First-principles data

Within RPBE, MeSH adsorbed on bare NiSi(010), in the setting Pnma, whose b is the shortest axis (coverage 0.89 per nm², intact) (remark: the thin slab distorts; the surface is metastable, as it has a lower form; at best metastable, as a reacted form is lower in r2SCAN+rVV10) is found to have a shortest bond from adsorbate S to surface Ni of 2.33 Å.